Computed values

compound, case, method, remark, work function of the uncoated surface [eV]
pristine Al(111), "ordered monolayer of the thiol C12H23F3S (R-SH → RS* + ½ H2, R = 12,12,12-trifluorododecyl), packing density 4.84 molecules/nm², 1 per supercell", BEEF-vdW on rev-vdW-DF2 geometries, not checked against measurements, 4.32